DFT results

At the TASK level, V_O plus 2 N replacing 2 neighboring O, near the a-Al$_{2}$O$_{3}$/a-InGaZnO$_{4}$ heterointerface (within non-crystalline Al$_{2}$O$_{3}$, 1.2 Å from interface no. 1) (remark: one site in one model; the glass itself may hold the carrier; includes a wider rearrangement of the stack; an unsure charge correction; the same calculation in HSE06 missed its lab check) shows a Fermi level above the amorphous InGaZnO$_{4}$ VBM at which charge states +4 and 0 have equal formation energy of 0.70 eV.
According to LDA, Hf$_{0.5}$Zr$_{0.5}$O$_{2}$ (Pca2₁) ((011)-oriented film at 0% epitaxial strain, biaxial, one Hf$_{16}$Zr$_{16}$O$_{64}$ special quasirandom structure, uniform switching through the Pbcm phase, oxygen ions passing through the cation planes) (remark: the same calculation in r2SCAN+rVV10 missed its lab check; real films switch at far lower fields) has a homogeneous-switching coercive field from the path's steepest slope, forward of 16.6 MV/cm and a homogeneous-switching coercive field from the path's steepest slope, backward of 16.9 MV/cm.
According to r2SCAN+rVV10 on r2SCAN geometries, an extra Ir atom in amorphous CaMgSi2O6 (charge -1, Fermi level at mid-gap, mean over cells' lowest sites) (remark: not checked against measurements; a learned potential made the glass) has a solution energy relative to bulk Ir of 4.24 eV and a dissolution energy with respect to a free Ir atom of -3.33 eV.
According to r2SCAN molecular dynamics, the recoil ejection of N from the surface of bare TiN(111), ending in Ti (kick along the outward normal to the N atom, which has 6 N-Ti bonds to the surface and lies 1.14 Å below the highest atom, 0.93 nm² cell at 0 K, one trajectory after a recoil of 9.892 eV) has a strongest attractive force pulling the nitrogen atom back towards the surface of 5.08 eV/Å, an outward normal displacement of N at peak force of 2.78 Å, a θ$_{exit}$ (from the surface normal, as the N comes clear) of 4 degrees, a lateral translational energy of N upon detachment from the surface of 0.00 eV, a total kinetic energy of the slab atoms at the moment the N comes clear of 0.26 eV and a maximum slab-atom displacement d$_{max}$ as the N clears the surface of 0.27 Å.
At the r2SCAN+rVV10 level, a short-circuited NiSi$_{2}$(110)/HfO$_{2}$(001)/NiSi$_{2}$(110) capacitor with a ferroelectric Pca2_1 film (8 cation planes thick, fluorite-type NiSi2 strained to fit the film, abrupt single-domain model, polarization counted from cubic fluorite, polarized from bottom to top, with one O moved from the film's outermost layer into the electrode at the top interface, one per 79 Å², neutral cell, planes counted from the interface that the polarization points away from) (remark: not checked against measurements) shows a defect-induced band shift in cation layer 1 with respect to the Fermi level of -0.03 eV, a defect-induced band shift in cation layer 2 with respect to the Fermi level of -0.05 eV, a defect-induced band shift in cation layer 3 with respect to the Fermi level of -0.07 eV, a defect-induced band shift in cation layer 4 with respect to the Fermi level of -0.08 eV, a defect-induced band shift in cation layer 5 with respect to the Fermi level of -0.07 eV and a defect-induced band shift in cation layer 6 with respect to the Fermi level of -0.04 eV.
According to r2SCAN, an O atom (bonded to 3 In and 1 Ga; 2.59 Å from the defect) at an O vacancy with one H 3.9 Å away (charge -1; as H on metal; the missing O was bonded to 1 In, 2 Ga and 1 Zn; the metals nearest to the vacant site are Ga at 1.8 Å, In at 2.0 Å, In at 2.2 Å, Zn at 2.5 Å and In at 3.2 Å) in amorphous indium gallium zinc oxide with an atomic ratio of In:Ga:Zn = 1:2:1 (remark: such values missed their lab check; a learned potential made the glass; the structure isn't a minimum in HSE06; metals trap two of the electrons, and in HSE06 such forms are almost never as stable as charge +1) has a NQCC C_Q for ¹⁷O of 1.64 MHz and a quadrupolar asymmetry of 0.73.
At the LAK on r2SCAN geometries level, an O atom (bonded to 3 Ga; 3.84 Å from the defect) at an O vacancy holding one H (charge +1; as H on metal; the missing O was bonded to 3 Ga; nearest metals Ga at 1.9 Å, Ga at 2.2 Å, Ga at 2.6 Å, Ga at 2.7 Å and Ga at 2.9 Å) in am-Ga$_{2}$O$_{3}$ (remark: such values missed their lab check; a learned potential made the glass) shows a NQCC C_Q for ¹⁷O of 4.83 MHz.
At the r2SCAN level, a Ga atom (with a share of the trapped electrons; neighbours O at 1.87, 1.91 and 1.91 Å; nearest metal Ga at 2.52 Å; 2.47 Å from the defect) at interstitial H (charge -1; as a hydroxyl; nearest metals Zn at 2.3 Å, Ga at 2.5 Å, Ga at 3.1 Å, Zn at 3.4 Å and Ga at 3.4 Å) in amorphous gallium zinc oxide with an atomic Ga:Zn ratio of 2:1 (remark: not checked against measurements; a learned potential made the glass; metals trap two of the electrons; without the cell's charged background, about 0.2 eV higher per unit of positive charge; with the core hole its sign may differ) shows an initial-state contribution to the Ga 1s binding energy shift from the average over Ga atoms in the defect-free film of -0.27 eV and a change in the atom's initial-state Ga 1s binding energy on introducing the defect of -0.05 eV.